Within LDA on r2SCAN+rVV10 geometries, a free-standing (110) film of 6 cation layers cut from rutile (P42/mnm) TiO2 (2×1 cell, bare, doped with 1 Al for Ti and 1 interstitial H per 38 Å² cell, dopants in the outermost cation layer) (remark: the same calculation in r2SCAN+rVV10 missed its lab check) is found to have an energy of segregation from the centre of the film (negative if exothermic) of -0.048 eV per Al.

An N atom (in CH5GaN; bonded to 2 H and Ga; accepting 2 H bonds from N) of the adsorbed product of the step N-GaMe2* + NH3 → N-GaMe(NH2)* + CH4 (earlier: GaMe3 binds at N-H and loses Me as CH4) on GaN(10-10) surface with every topmost Ga capped by one NH2 and every topmost N by one H (coverage 1.01 × 10¹⁴ cm⁻²) was studied in HSE06 ΔSCF on r2SCAN+rVV10 geometries (remark: its lab check passed, but had no case like this; the product may have lower forms), where its N 1s core-level binding energy (CLBE, from the surface's pre-adsorption vacuum level, aligned to one measured peak) equals 402.08 eV and its N 1s core-level shift with respect to the substrate line equals 0.89 eV.

the protolytic elimination of HCl from VCl4 + H2O2 to form V(OOH)Cl3 in the gas phase was studied in transition-state theory with Eckart tunneling on PBE0-D3(BJ)//ωB97X-D3(BJ) (remark: the same calculation in ωB97M-V missed its lab check on rates), where its log10(k_∞/cm³ molecule⁻¹ s⁻¹) at 100 °C equals -17.0, its log10(k_∞/cm³ molecule⁻¹ s⁻¹) at 200 °C equals -16.5, its log10(k_∞/cm³ molecule⁻¹ s⁻¹) at 300 °C equals -16.0 and its log10(k_∞/cm³ molecule⁻¹ s⁻¹) at 400 °C equals -15.7.

The band of the antisymmetric C-H stretch of CH3 bonded to Al (2 modes per cell) at the reacting site before the step O-AlMe(OiPr)* + H2O → O-Al(OH)(OiPr)* + CH4 (earlier: AlMe2(OiPr) monomer binds at O-H and loses Me as CH4) on amorphous InGaZnO4 with 6.9 OH per nm² (1.2 nm² cell) was studied in rev-vdW-DF2 (remark: one small patch, and a learned potential made the glass), where its d_avg of the bonds involved in the stretching mode equals 1.103 angstrom.

The etch step (*O)SiF3 + HF(g) + H2O(g) → *OH + H2O(g) + SiF4(g) (HF breaking the last Si-O back bond, with H2O as the proton's relay; once the site has reacted with 1 HF) on a-SiO2 with F at an areal density of 4.1 × 10¹⁴ cm⁻² (scission of the 1.61 Å bond at the Si with starting bonds Si-F 1.56, 1.57, 1.57 Å and Si-O 1.61 Å, in-plane cell area 1.45 nm²) was studied in r2SCAN+rVV10 (remark: one patch of a glass that a learned potential made; one site of one small amorphous model; the saddle may be that of another motion; the surface is metastable, as it has a lower form), where its vibrational zero-point correction to ΔE‡ with respect to the pre-reaction adsorption complex equals 0.00 eV and its ΔZPE (separated reactants → TS) equals 0.18 eV.

Within binary-encounter-Bethe (BEB) theory on Hartree-Fock orbitals with an ωB97M-V threshold, gaseous InMe2(OtBu) (name: (tert-butoxo)dimethylindium) (remark: this method missed its lab check) is found to have a peak value of the total electron ionisation cross-section Q_ion of 22.1 Å².

perovskite-type SrTiO3 in which bismuth replaces 4 of the strontium atoms and scandium replaces 4 of the titanium atoms in 8 formula units (single SQS, unstressed, space group Cc (No. 9)) was studied in r2SCAN+rVV10 (remark: not checked against measurements), where its mean bond distance around Sc equals 2.084 angstrom, its minimum Sc bond distance d_min equals 2.023 angstrom, its ECoN(Sc) equals 5.8, its largest deviation of Sc from its ideal lattice site equals 0.24 angstrom and its largest deviation of O from its ideal lattice site equals 0.59 angstrom.

A C atom (bonded to 3 H and N; one of 4 alike) of intact adsorbed SiMe2(NMe2)2 on clean anatase-TiO2(101) slab (coverage 0.86 × 10¹⁴ cm⁻²) was studied in r2SCAN ΔSCF on r2SCAN+rVV10 geometries (remark: not checked against measurements), where its C 1s photoemission peak shift on the binding-energy scale, taking C coordinated to 3 H and one N in vapor-phase SiMe2(NMe2)2 as zero equals -0.20 eV, its initial-state C 1s binding-energy shift vs. C bound to 3 H and N in gas-phase bis(dimethylamino)dimethylsilane equals 1.13 eV and its core-hole screening component of the C 1s XPS chemical shift (relative to C with 3 H and one N as bonded neighbors in SiMe2(NMe2)2 vapor) equals -1.33 eV.

Within r2SCAN+rVV10 on rev-vdW-DF2 geometries, an ordered monolayer of the thiol C6H6S (R-SH → RS* + ½ H2, R = phenyl) on pristine (0001) facet of Re (remark: not checked against measurements; a small difference, which magnifies errors; at one density or more, a ring has leant over, and binds through its carbons) is found to have a ΔE per added molecule (3.81 → 4.36 molecules/nm², ΔE < 0 favorable) of -0.2 eV.

Within HSE06 ΔSCF on r2SCAN+rVV10 geometries, a surface O atom (bonded to Hf, and to Si of the adsorbate; accepting an H bond from O; level with the adsorbate-free surface's top heavy atom) beside reacted SiH3Cl (split into SiH3 (on O) and Cl (on Hf)) on non-crystalline HfO2 carrying 6.7 OH per nm² of surface (coverage 0.84 × 10¹⁴ cm⁻²) (remark: its lab check passed, but had no case like this; one small patch, and a learned potential made the glass; other products may be lower) is found to have an O 1s core-level binding energy (CLBE, from the surface's pre-adsorption vacuum level, aligned to one measured peak) of 535.77 eV and an O 1s core-level shift with respect to the substrate line of 1.42 eV.

Within r2SCAN meta-GGA, a vacancy of Al in theta-Al2O3 [C2/m] (on the Al site with 4 O neighbours at a mean 1.77 Å, net spin 1 μB at charge -2 and 0 μB at charge -3) (remark: an unsure charge correction; such energies were too low in their lab check) is found to have a vertical optical emission energy, conduction band to defect, charge -2 before capture of 2.61 eV, a vertical absorption energy for exciting an electron from the defect at charge -3 to the conduction band of 4.90 eV, a vertical emission energy for radiative hole capture at charge state -3 of 0.66 eV and a vertical photoionisation energy for hole release from charge state -2 of 2.96 eV.

Within binary-encounter-Bethe (BEB) theory on G0W0 levels//ωB97X-D3(BJ), gaseous Ti(O)H2 (name: dihydridooxotitanium) (remark: not checked against measurements) is found to have a Maxwellian-averaged ionization rate coefficient at an electron temperature of 2 eV of 1.7e-16 m³/s, a Maxwellian-averaged ionization rate coefficient at an electron temperature of 3 eV of 1.5e-15 m³/s, a Maxwellian-averaged ionization rate coefficient at an electron temperature of 5 eV of 9.8e-15 m³/s and a Maxwellian-averaged ionization rate coefficient at an electron temperature of 10 eV of 4.8e-14 m³/s.

Re on Al's site in wurtzite AlN [P63mc] (net spin 5 μB at charge -1 and 4 μB at charge -2, in a metastable form at charge -2) was studied in DD-r2SCAN (remark: such values missed their lab check), where its emission bandwidth at 0 K for hole capture by a center of charge -2 equals 0.44 eV.

Within r2SCAN ΔSCF, an O atom (bonded to 3 Hf at 2.00 to 2.15 Å; 2.8 Å from the defect's centre; 3.1 Å into the amorphous HfO2 from the electrode's outer plane) at interstitial N (0.9 Å outside the electrode's outer plane) in a stack of a-HfO2 with Pt(111) top and bottom electrodes (remark: atoms' shifts narrowly missed their lab check; one small model of the interface; the stack has a lower, rebuilt form; the oxide's binding energies are probably too high) is found to have an O 1s BE (vs. E_F, calibrated to one measured line) of 529.30 eV.

The reaction Ge-Ge + CH3OH → Ge-OCH3 + H-Ge of one molecule with one Ge-Ge bond in GeSe (amorphous) (representative site, bond length 2.72 Å, first shell of attacked Ge: 2 Se + 1 Ge, first shell of leaving Ge: 2 Se + 2 Ge at 114°, 115°, 127° to the bond) was studied in r2SCAN on r2SCAN+rVV10 geometries (remark: the same calculation in r2SCAN+rVV10 missed its lab check on reaction energies; a learned potential made the glass; includes a lasting rearrangement of the glass), where its product-state energy with the free molecule plus empty glass as the zero of energy (negative = more stable) equals 1.44 eV.

Within r2SCAN meta-GGA, an O atom (bonded to 4 In; 3.03 Å from the defect) at an O vacancy (charge +2; the missing O was bonded to 4 In; nearest metals In at 2.4 Å, In at 2.4 Å, In at 2.5 Å, In at 2.6 Å and Zn at 3.7 Å) in amorphous In-Zn oxide (In:Zn = 5:1) (remark: not checked against measurements; a learned potential made the glass; without the cell's charged background, about 0.2 eV higher per unit of positive charge; with the core hole its sign may differ) is found to have an initial-state O 1s core-level binding energy shift relative to the O average in the defect-free film of 0.84 eV and an initial-state ΔBE(O 1s) vs. the same atom without the defect of 0.24 eV.